Computed values

crystal	space group	system	theory	remark	result
CsBiSSe	R3m	-1.6% biaxial strain in the (0001) plane	HSE06	-	calculated energy band gap 1.90 eV
thallium(I) oxide (Tl2O)	R-3m	-	LDA	-	calculated energy band gap 0.47 eV
W2CoCuAl4	R-3m	-	SevenNet-0 (machine-learned potential)	-	V/N 14.2 Å3/atom
Mg3Gd2Co2	C2/m	-	BEEF-vdW	doubtful: it includes the strain energy of another functional's geometry	E_form -0.10 eV/atom
Ag2AuSbTe4	I-42m	-	r²SCAN	-	V/N 32.7 Å3/atom
MnIrCoSn	F-43m	+2% uniaxial strain along [110], other dimensions held	PBEsol	-	mean nearest-neighbour (NN) spacing 2.641 Å; shortest Mn–neighbor distance in the first coordination shell 2.636 Å; longest Mn–neighbour distance in the first coordination sphere 2.690 Å
InGaCdO4	R3m	with the lattice vectors of InGaZnO4	PBEsol	-	frequency of the lowest Γ-point optical mode (negative values denote imaginary frequencies) 48.93 cm^-1
Sn2TeO6	P-31m	-	r²SCAN+D3(BJ)	-	bulk elastic modulus 64 GPa
YScAl4	Pmma	-	PBEsol	-	V/N 18.8 Å3/atom
Mn2MoN	R3m	biaxial ε_∥ = +1%, (11-20) plane	HSE06	-	magnetic moment 1.28 μB/atom
C4H3BrN2	P21/c	at 3 GPa	r²SCAN+D4	-	hole effective mass (harmonic mean over directions) 1.458 m_0
Ta2IrAl3	P6_3/mmc	-	MACE-MPA-0 (machine-learned potential)	-	modulus of rigidity (Hill average) 89.50 GPa; Hill Young's modulus E_H 232.4 GPa; elastic stiffness constant C11 302.9 GPa; elastic stiffness constant C12 133.8 GPa; elastic stiffness constant C13 134.4 GPa; elastic stiffness constant C33 320.6 GPa
Cd3Zn2STe4	Cm	-	HSE06	-	calculated min. direct gap 1.578 eV; hole effective mass (harmonic mean over directions) 0.260 m_0
Zr3PtGa5	P-62m	-	MACE-MPA-0 (machine-learned potential)	-	modulus of rigidity (Hill average) 51.94 GPa; Hill Young's modulus E_H 136.7 GPa; elastic stiffness constant C11 167.9 GPa; elastic stiffness constant C12 97.11 GPa; elastic stiffness constant C13 101.0 GPa; elastic stiffness constant C33 182.9 GPa
LaCsSeTe	R3m	-	AM05	-	frequency of the lowest Γ-point optical mode (negative values denote imaginary frequencies) 51.83 cm^-1
NbInF3	Pm-3m	on the lattice of VInF3	LDA	doubtful: a missing or small moment may come from starting with too little spin, or none	electronic density of states near the Fermi level (within about 0.4 eV) 0.903 states/eV per atom
Sb2CrO2S3	I4/mmm	(101)-layered antiferromagnetic order	PBEsol	-	electronic density of states near the Fermi level (within about 0.4 eV) 0.480 states/eV per atom; highest spin moment of any atom 2.543 Bohr magnetons; E − E(FM start) 87.86 meV per Cr atom
Ge6Si3C	R3m	-	GFN1-xTB (tight binding)	-	electronic density of states near the Fermi level (within about 0.2 eV) 0.106 states/eV per atom
Mg2Mn2S3Se	R3m	-	HSE06	not the ground state	magnetic moment 1.25 μB/atom
Mo7Co	Im-3m	-	PET-OMat-S (machine-learned potential)	-	longitudinal sound velocity v_l (polycrystalline) 6.056 km/s; polycrystalline transverse sound velocity 3.136 km/s; elastic-constant Debye temperature T_D 421.6 K
Y6Ir4AgAu	I4/mmm	with the lattice vectors of Y6Cu4AgAu	GAM	-	electronic density of states near the Fermi level (within about 0.4 eV) 0.674 states/eV per atom
CaCuO2	Cmmm	(010) plane strained biaxially by +3%, remaining dimensions unchanged	PBEsol+DMFT	-	largest long-lived d-shell local moment in the paramagnetic state 0.795 Bohr magnetons; maximum equal-time d-shell moment 0.921 Bohr magnetons
Cu2Ga3Sn	Cmmm	-	r²SCAN	-	mean nearest-neighbour (NN) spacing 2.679 Å; unit-cell edge length a 4.111 Å; length of lattice vector b 12.15 Å; lattice parameter c 4.004 Å; mean distance d_avg of the 12 nearest atoms from the Ga site 2.872 Å
YGeTaO6	P312	biaxial ε_∥ = -3%, (0001) plane	HSE06+BSE	-	lowest direct exciton binding energy 0.704 eV; energy of the lowest optically active exciton 4.926 eV; photon energy at which the absorption coefficient reaches 10 μm⁻¹ 4.824 eV; reflectivity at 589 nm 13.10 %; index of refraction at 589 nm 2.135
tantala (Ta2O5)	C2/m	[001]–[010] shear strain: +4.5%	r²SCAN	doubtful: it relaxed to a cell whose proportions differ from the given one's by over 8%	median optical excitation energy 7.910 eV; E(ε) − E(0) 2.444 meV atom⁻¹; tangential stress 0.997 GPa
AuCuFe2O4	P-6m2	biaxial ε_∥ = +1.2%, (0001) plane	LDA	-	calculated energy band gap 0.00 eV
hydrogen chloride (HCl)	Pnma	pressurized to 1.5 GPa	HSE06+D3	-	longest Cl–neighbour distance in the first coordination sphere 1.297 Å; ΔV/V_0 -17.43 %
barium orthosilicate (Ba2SiO4)	P2_1/m	biaxial ε_∥ = -1.2%, (100) plane	PBEsol	-	electron effective mass m* 0.43 m_0
PdPtBi2O8	P2/m	on the lattice of NiPtBi2O8	PBEsol+DMFT	-	calculated energy band gap 0.00 eV
Y3TaO7	Cmcm	biaxial ε_∥ = -2%, (010) plane	PBEsol	doubtful	electron effective mass m* 1.18 m_0
ZnSnO2	Pmmn	-	PBEsol	-	V/N 13.6 Å3/atom
Rh4Ni3PtGe4	P-43m	pressurized to 9 GPa	PBEsol	-	electronic density of states near the Fermi level (within about 0.4 eV) 0.430 states/eV per atom